| formula | symmetry | case | theory | result |
|---|---|---|---|---|
| FeN3O3Br | P63mc | at p = 2 GPa | HSE06+D3 | lattice constant a 7.027 Å; cell length c 6.001 Å; density ρ 2.922 g cm⁻³; nearest-neighbor distance averaged over all atoms 1.361 Å; shortest Fe–neighbor distance in the first coordination shell 1.649 Å; maximum distance from Fe to its first-shell neighbors 1.649 Å |
| CaLa2O4 | Fd-3m | - | DFT (PBEsol) | lattice constant a 10.07 Å; density ρ 4.972 g cm⁻³; nearest-neighbor distance averaged over all atoms 2.374 Å |
| CdGa4Sb4Se | R3m | under biaxial strain of -0.8% in the (0001) plane | HSE06 hybrid DFT | lattice constant a 4.302 Å; cell length c 53.46 Å; density ρ 5.565 g cm⁻³; nearest-neighbor distance averaged over all atoms 2.606 Å; shortest Ga–neighbor distance in the first coordination shell 2.445 Å; maximum distance from Ga to its first-shell neighbors 2.665 Å |
| Mg2Cd2SSe3 | P3m1 | - | HSE06 hybrid DFT | lattice constant a 4.241 Å; cell length c 13.72 Å; density ρ 4.213 g cm⁻³; nearest-neighbor distance averaged over all atoms 2.557 Å |